{"compound": "Si solute at the Σ19(116)[11̄0] symmetric tilt GB in bcc W", "system": "substituting for W, 3.23 solute atoms per nm²", "method": "r2SCAN meta-GGA", "shortest Si–W interatomic distance [Å]": 2.51, "Bader partial charge on the Si solute [e]": -0.54, "segregation-induced normal expansion of the grain boundary, relative to the undecorated boundary [Å]": -0.27}